formula  symmetry  system  method  remark  result
V_N + O near the Si2N2O/Si(001) interface  -  0.2 Å into the Si from interface 1  HISS  one site in one model; the defect moves or rebonds away from this site; not checked against measurements  E(products) − E(reactants) for passivation by atom exchange with molecular O2, with ε_F at silicon midgap -5.48 eV; passivation reaction energy (negative if exothermic) from H2O, releasing H2, Fermi level at mid-gap of Si -2.72 eV
Al(CH3CH(CH2)CH3)3 adsorbed on Al/Sc-terminated Al3Sc(111) precovered with 6.9 Cl per nm²  -  2.03 nm² cell  rev-vdW-DF2  -  internal Al-C bond length of the adsorbate 2.00 Å; longest carbon-carbon bond length in the adsorbate 1.54 Å
OH-terminated SiO2(101) (α-cristobalite, single silanols, 4.9 OH nm⁻²)  -  etch step (*O)3Si(CH3) + HCl(g) → (*O)3SiCl + CH4(g) (HCl replacing CH3), 1.63 nm² cell  transition-state theory on HSE06-D3(BJ)//r2SCAN+rVV10  r2SCAN+rVV10 missed its lab check on barriers  log10 k (k in s⁻¹, reaction from the adsorbed state, 25 °C) -23.7; log10 k (k in s⁻¹, reaction from the adsorbed state, 250 °C) -8.2; log10 k (k in s⁻¹, reaction from the adsorbed state, 600 °C) 0.1
monoclinic hafnia  P2_1/c, No. 14  sulfur–tungsten complex (S(O)–W(Hf)), charge +2, on the O site with 3 Hf at 2.04 to 2.14 Å, atom: Hf with 6 O at 2.03 to 2.26 Å and 1 S at 2.58 Å, 2.6 Å from the defect  r2SCAN ΔSCF  such values missed their lab check, which had only other elements; the frozen core may make Hf's shifts 10 to 20% too large  Hf 4f core-level shift relative to the perfect crystal 0.35 eV; initial-state component of the hafnium 4f XPS chemical shift, referenced to the defect-free host 0.51 eV; final-state relaxation contribution to the Hf 4f BE shift from the perfect-lattice value -0.16 eV
2H-tungsten diselenide  -  oxygen–vacancy complex (O(Se)–V(W)), 2H polytype, at the measured lattice, charge -3, Cs symmetry, local vibrational mode: the 3rd highest of 4  HSE06  may lie within the host's longitudinal optical band  ω_harm 331 1/cm
gas-phase reaction W(OH)Cl4 + H2O → W(OH)2Cl3 + HCl  -  -  PBE0-D3(BJ)//ωB97X-D3(BJ)  the same calculation in ωB97M-V missed its lab check on activation energies; the saddle lies below the separated products; strong spin-orbit coupling is left out  enthalpy of the doublet transition state relative to the separated reactants at 298 K -2.7 kJ/mol
β-gallium(III) oxide  C2/m, No. 12  iron–zinc complex (Fe(Ga)–Zn(Ga)), charge +2, spin 3, on the Ga site with 4 O at a mean 1.84 Å and the Ga site with 6 O at a mean 2.00 Å, about C1 symmetry, nucleus: O with 2 Ga at 1.91 to 2.05 Å and 1 Zn at 2.00 Å, 4.7 Å from the atom with the most spin  HSE06  the ground state is unsure  l = 1 component of the spin population in the atom's PAW sphere 0.603 electrons
Si3Ge (P-4m2) doped with sulfur to 7.5×10²⁰ cm⁻³ (2.08% of the silicon sites)  -  ordered alloy, periodic array of neutral dopants, site beside 2 Si and 2 Ge, at the undoped r2SCAN lattice, site symmetry mm2, no spin-orbit coupling  LAK on r2SCAN geometries  not checked against measurements; another form is close in energy, and other methods may prefer it; its carriers are neither clearly free nor bound  conduction valley energy at k = 0.33·Z (from Γ) relative to the CBM in the undoped host 0.156 eV
monoclinic ZrO2 (P21/c) alloyed with Si and Ti at 3.12% and 3.12% of the metal sites, respectively  -  stress-free, one quasi-random Zr30SiTiO64 cell  LDA  -  mean strain-clamped static permittivity, electronic plus ionic 19.7; smallest principal component of the clamped static dielectric tensor 16.2; intermediate principal static dielectric constant at constant strain 20.3; largest principal static dielectric constant at fixed strain 22.5
interstitial O in amorphous In-Ga oxide (In:Ga = 1:1)  -  at a site where it rests at charge 0 as a peroxide ion, with O bonded to Ga at 1.91 Å, In at 2.38 Å, and O bonded to In at 2.12 Å, In at 2.13 Å  DD-PBE0  a learned potential made the glass; not checked against measurements, and a related check on crystals missed; a single hole may be bound too weakly; one site in one model  effective two-electron correlation energy (U_eff) -0.84 eV
AlH(CH3)2 adsorbed on Al-terminated Al3Ti(110) precovered with 15.0 F per nm²  -  1.4 nm² cell  optB88-vdW//rev-vdW-DF2  the same calculation in rev-vdW-DF2 missed its lab check on clean surfaces; the surface itself rearranges; an adsorbed state may be short-lived; the layer has a lower arrangement that the search missed; may include a further rebuilding of the surface  adsorption energy (negative values indicate binding) -1.14 eV
HfS2(P-3m1):Re_Hf 4.17%, 6.2×10²⁰ cm⁻³  -  bulk layered crystal, periodic array of neutral dopants, at the undoped r2SCAN+rVV10 lattice, no spin-orbit coupling  LAK on r2SCAN+rVV10 geometries  not checked against measurements  ΔE_V on doping (host-core aligned) 0.000 eV; remaining spectral weight at the top of the valence band 99 %; fraction of the valence band edge state on rhenium 0.3 %; exchange splitting of the valence band maximum (minority minus majority spin) 0.009 eV; dopant-induced CB edge shift (host-core reference) -0.013 eV; unfolded spectral weight of the conduction band minimum 75 %
bilayer of HfSSe (Se-Hf-S from the bottom) on HfSSe (S-Hf-Se from the bottom) midway between AbC AcB and AbC BaC stacking  -  sites lettered from the bottom, anions in capitals  LDA  not checked against measurements  relative energy ΔE (reference: AbC AcB stacking) 13.54 meV per unit cell; interlayer spacing d (between the facing atomic planes) 3.068 Å
gallium(III) nitride  -  germanium–vacancy complex (Ge(Ga)–V(N)), net spin 0 μB at charge +2 and 1 μB at charge +1, in a metastable form at charge +1  r2SCAN + one-dimensional multiphonon theory with HSE06 coupling  the pair isn't bound at some charges; from an extrapolated curve; such values missed their lab check badly, and real capture can be far faster  σ_n(T = 300 K) for direct multiphonon capture of an electron at a defect of charge +2 1.8e-13 cm²
H_i in a-In-Sn-Zn-O (In:Sn:Zn = 1:1:1)  -  mean over samples, Fermi level at the conduction band minimum, against ½H2  HISS  a learned potential made the glass; the activation energy is too high, to judge by measurements on In-Ga-Zn oxides  sum of the lowest formation energy and the long-range migration barrier, charge +1 0.33 eV
monoclinic ZrO2  P21/c  Cr on Zr's site, charge +2, atom: O with 1 Cr at 1.67 Å and 2 Zr at 2.40 to 2.47 Å, 1.7 Å from the defect  r2SCAN  metastable, as the same atoms form a lower defect; the ground state's spin is unsure  O Bader charge q (ground state) -0.91 e; defect-induced change in the Bader charge on oxygen 0.39 e
formation of 2 OH_ads from H2O2_ads on the Mo(110) surface initially covered with 2.3 × 10¹⁴ Cp per cm²  -  1.75 nm² cell  rev-vdW-DF2  this method missed its lab check on clean surfaces' barriers; no saddle, as the path falls straight to the products; a reactant or product has no intact minimum  proposed-path E_max relative to infinitely separated product adsorbates 5.12 eV; apparent activation energy along the proposed path, relative to the reactant in the gas phase -0.86 eV
the aqueous oxidation of the Si-Si bond of SiH(SiH3)2-SiH3 (a cluster model of silicon) by HO2⁻  -  2 further explicit waters, etchant at 1 mol/L, multistep oxidation  PBE0-D3(BJ)/SMD//B3LYP-D4  this method missed its lab check; the change with temperature is unreliable  base-10 logarithm of the per-bond Eyring rate in s⁻¹ at 80 °C and an etchant concentration of 1 mol L⁻¹ 4.0
Si0.5Ge0.5(100) with dimer Si sites terminated by OH and dimer Ge sites by H, in a side-to-side alternating pattern along the row  -  reaction O-H* + ZnEt2 → O-ZnEt* + C2H6 (first ligand exchange), 1.22 nm² cell  ωB97M-V//r2SCAN+rVV10 with a CCSD(T) cluster correction  r2SCAN+rVV10 missed its lab check on barriers; one random arrangement of the alloy  transition-state energy relative to the adsorbed state 0.94 eV; ΔE‡ measured from the infinitely separated reactants 0.11 eV; reverse reaction barrier relative to the adsorbed product state 1.82 eV; max(E_j − E_i) over all states i and later states j of the reaction path, including the desorbed state 0.94 eV
cubic purple gold  Fm-3m, No. 225  S(i) migration, at rest S takes a site of Au and pushes that atom out, under 1 bar of S2, as if the solution stayed dilute and no compound formed  PBEsol + harmonic transition-state theory on rescaled r2SCAN geometries and vibrations  not checked against measurements; the lowest interstitial has a host atom off its site, which may take a high barrier to reach; in the undisturbed crystal it would dissolve less, bind to vacancies more strongly and perhaps move faster  log10 permeability in atoms/(m·s) at 100 °C -2.6; log10 permeability in atoms/(m·s) at 400 °C 7.0; log10 permeability in atoms/(m·s) at 800 °C 11.4
amorphous ternary oxide containing indium and zinc in a mole ratio of 5 to 1  -  O atom (neighbours In at 2.17 Å (which has 6 O), In at 2.18 Å (4 O), In at 2.21 Å (6 O), In at 2.25 Å (5 O); 2.41 Å from the defect) at an O vacancy (charge 0; the missing O was bonded to 4 In; nearest metals In at 1.9 Å, In at 1.9 Å, In at 2.3 Å, In at 2.4 Å and In at 3.8 Å), 1 eV broadening, energy scale calibrated to ZnO's measured peak  r2SCAN with a full core hole  such values missed their lab check; a learned potential made the glass; it may ionize in a larger cell  oxygen K-edge photoabsorption onset (defined by σ reaching 0.25 Mb) 531.38 eV; centre of gravity of the oxygen K-edge X-ray absorption spectrum over 528–548 eV 537.95 eV; energy of the 1st of 2 peaks in the oxygen K-edge X-ray absorption spectrum 534.3 eV; energy of the 2nd of 2 maxima in the oxygen K-edge X-ray absorption spectrum 537.6 eV
rutile magnesium fluoride  -  manganese replacing magnesium, with the pure elements as reservoirs  HSE06  a hybrid suits this metal reservoir poorly; not checked against measurements  formation energy (E_F = E_g/2) 1.98 eV; thermodynamically stable charge state at E_F = E_VBM + E_g/2 0.00 e; defect formation energy of the +2 charge state for E_F at the valence band edge -2.85 eV; defect formation energy of the +1 charge state for E_F at the valence band edge -1.53 eV; defect formation energy of the 0 charge state for E_F at the valence band edge 1.98 eV
cubic aluminum arsenide  F-43m, No. 216  knocked-on arsenic atom, bonded to 4 Al, 144-atom cell at 0 K, kicked about 3° off [100], 52° from pointing at a bonded neighbour, on a line that passes 1.9 Å from the Al atom 4.3 Å ahead  r2SCAN molecular dynamics  not checked against measurements; from the kinematics of one head-on collision with a free atom  minimum hydrogen ion kinetic energy to reach the recoil threshold for any stable defect 239 eV; minimum helium ion kinetic energy to reach the recoil threshold for any stable defect 64.9 eV; minimum boron ion kinetic energy to reach the recoil threshold for any stable defect 28.4 eV; minimum fluorine ion kinetic energy to reach the recoil threshold for any stable defect 19.4 eV; minimum argon ion kinetic energy to reach the recoil threshold for any stable defect 13.8 eV; minimum arsenic ion kinetic energy to reach the recoil threshold for any stable defect 12.5 eV
CH3NH* → CH2NH* + H* step on a θ-CuAl2(101) slab with mixed Al/Cu termination  -  -  harmonic transition-state theory on r2SCAN+rVV10//rev-vdW-DF2  the same calculation in rev-vdW-DF2 missed its lab check on barriers  log10 of the forward rate constant in s⁻¹ at 200 °C -1.9; log10 of the forward rate constant in s⁻¹ at 300 °C 0.6; log10 of the forward rate constant in s⁻¹ at 400 °C 2.5; log10 of the reverse rate coefficient in s⁻¹ per surface site at 300 °C, for unit coverages of the reacting species 4.8